crystal & symmetry & case & theory & result \\
\hline
Ni7Al & Fm-3m & - & DFT (PBEsol) & N(E) within ~0.2 eV of E$_{F}$ 1.332 states/eV per atom; spin polarisation of the electronic states near the Fermi level -58.37 %; G$_{VRH}$ 98.09 GPa; Young's modulus (Voigt–Reuss–Hill average) 255.7 GPa; C$_{11}$ 291.7 GPa; C$_{12}$ 179.3 GPa \\
tetragonal Co1 Pt4 Zn1 & P4/mmm & - & DFT (PBEsol) & N(E) within ~0.2 eV of E$_{F}$ 0.740 states/eV per atom; spin polarisation of the electronic states near the Fermi level -37.52 %; maximum local spin moment 1.950 μ_B; orbital moment m$_{orb}$ of the most strongly magnetic element 0.049 μ_B; G$_{VRH}$ 94.03 GPa; Young's modulus (Voigt–Reuss–Hill average) 250.3 GPa \\
Y4PtAl3 & Pmm2 & -4.5% biaxial strain in the (010) plane & WC & N(E) within ~0.2 eV of E$_{F}$ 0.859 states/eV per atom \\
orthorhombic Ge4 Nb1 Ti2 Zr3 & Amm2 & (100) biaxial strain, ε$_{∥}$ = +1.6%, ε$_{⊥}$ = 0 & r2SCAN-L & N(E) within ~0.2 eV of E$_{F}$ 0.817 states/eV per atom \\
Nb3IrPdIn3 & P-6 & - & r2SCAN meta-GGA & N(E) within ~0.2 eV of E$_{F}$ 0.672 states/eV per atom \\
orthorhombic Al4 Co2 Ta1 Ti1 & Pmm2 & - & vdW-DF-C09 & N(E) within ~0.2 eV of E$_{F}$ 0.395 states/eV per atom \\
tetragonal Al4 Fe3 Mn1 & P4/mmm & - & DFT-LDA & N(E) within ~0.2 eV of E$_{F}$ 1.002 states/eV per atom; spin polarisation of the electronic states near the Fermi level -49.12 %; G$_{VRH}$ 113.7 GPa; Young's modulus (Voigt–Reuss–Hill average) 285.4 GPa; C$_{11}$ 300.0 GPa; C$_{12}$ 137.4 GPa \\
rock salt ZnTe & - & - & GW (G0W0@PBEsol) & N(E) within ~0.2 eV of E$_{F}$ 0.475 states/eV per atom; mean Fermi velocity ⟨v$_{F}$⟩ 6.318 10⁵ m/s \\